Calculated properties

Formula & Space group & System & Method & Result \\
\hline
RuO2 & Pa-3 & - & r²SCAN+D3(BJ)-ATM & density of states within about 0.4 eV of the Fermi level 0.505 states/eV per atom \\
ordered NbW₁.₅Mo₀.₅C₃ & Pmm2 & - & DFT-HSE06 & density of states within about 0.4 eV of the Fermi level 0.369 states/eV per atom; shear modulus (Hill average) 229.0 GPa; Young's modulus (Hill average) 569.1 GPa; Poisson's ratio (Hill average) 0.243 \\
LaIrRhSb₂ & P4/nmm & - & HISS & density of states within about 0.4 eV of the Fermi level 0.475 states/eV per atom \\
TiTaCu & P4/nmm & neutral Ti vacancy, 24-atom cell & vdW-DF2 & density of states within about 0.4 eV of the Fermi level 0.946 states/eV per atom \\
1T-ZrTe2 & P-3m1 & Sn substituting for Zr, 1 in 9 & DFT-r2SCAN & density of states within about 0.4 eV of the Fermi level 0.283 states/eV per atom \\
TaW₃S₃Se₅ & Pm & neutral vacancy on the tungsten sublattice (next to 1 S and 5 Se), 24-atom supercell & r²SCAN+D3(BJ) & density of states within about 0.4 eV of the Fermi level 0.376 states/eV per atom \\
ZrIn6 & Fm-3m & neutral In vacancy, 28-atom cell & DFT-PBEsol & density of states within about 0.4 eV of the Fermi level 0.498 states/eV per atom \\
hP12-tungsten diboride & P6₃/mmc & substitutional bismuth on the tungsten site, with 6.25% bismuth & DFT-r2SCAN & density of states within about 0.4 eV of the Fermi level 0.270 states/eV per atom \\